r2SCAN+rVV10 gives AsCu3Mn in P4/nmm a formation energy of -0.14 eV per atom. PBE gives Fe3PtZr2 in R-3m a formation energy of -0.48 eV per atom. r2SCAN gives CuP5Zr4 in P-3m1 a formation energy of -1.22 eV per atom. r2SCAN gives InLa2Ru2 in P4/mbm (spin-restricted) a formation energy of -0.30 eV per atom. HSE06 predicts that bismuth manganite in R-3 has a formation energy of -1.44 eV per atom. r2SCAN gives F2LiLuO in P21/m a formation energy of -3.71 eV per atom. PBE predicts that Al2MgSe4 in R-3m has a formation energy of -0.96 eV per atom. r2SCAN predicts that Bi2CoHf4 in I4/mcm has a formation energy of -0.32 eV per atom. r2SCAN predicts that LiPbZr in P63/mmc has a formation energy of -0.36 eV per atom. r2SCAN predicts that CuNPU in P4/nmm has a formation energy of -1.15 eV per atom. PBE gives TiAu4 in I4/m a formation energy of -0.30 eV per atom. rev-vdW-DF2 predicts that AuBrF in Ibam has a formation energy of -0.53 eV per atom. r2SCAN gives ClF2Mn in P4/mmm a formation energy of -2.29 eV per atom. r2SCAN+rVV10 gives Cd2CsTe3 in P42/mmc a formation energy of -0.59 eV per atom. r2SCAN+rVV10 gives alpha-TiNI in Pmmn a formation energy of -1.39 eV per atom. r2SCAN gives AgAuRb2Te2 in P2/m a formation energy of -0.76 eV per atom. r2SCAN gives ilmenite-type IrMgO3 a formation energy of -1.62 eV per atom. r2SCAN gives Fe2MnS4 in C2 a formation energy of -0.62 eV per atom. rev-vdW-DF2 gives half-Heusler HfIrSb a formation energy of -0.86 eV per atom. r2SCAN predicts that EuRhIr in Imma has a formation energy of -0.55 eV per atom. r2SCAN+rVV10 predicts that AlNiTa in Cmcm (spin-restricted) has a formation energy of -0.48 eV per atom. HSE06 gives S3U2Y2 in R-3m a formation energy of -1.73 eV per atom. r2SCAN+U gives Co2O3Sr in Cmc21 a formation energy of -1.82 eV per atom. PBE+D3 gives N2O4S4 in P1 a formation energy of -0.29 eV per atom. r2SCAN predicts that Br6CsSb in F-43m has a formation energy of -0.93 eV per atom. r2SCAN+rVV10 predicts that Cl2Co2O in P-3m1 has a formation energy of -0.98 eV per atom. r2SCAN gives C4MgNa2 in P-4m2 a formation energy of 0.19 eV per atom. r2SCAN+rVV10 gives ordered Cs0.2Li0.8F in I41/amd a formation energy of -3.07 eV per atom. r2SCAN+U predicts that F12Fe3Li4 in C2 has a formation energy of -2.85 eV per atom. r2SCAN gives Cl3Mg3P in Pm-3m a formation energy of -1.63 eV per atom. r2SCAN predicts that Mg2ZnN2 in I4/mmm has a formation energy of -0.67 eV per atom. r2SCANh predicts that LiS2Sc in I41/amd has a formation energy of -2.04 eV per atom.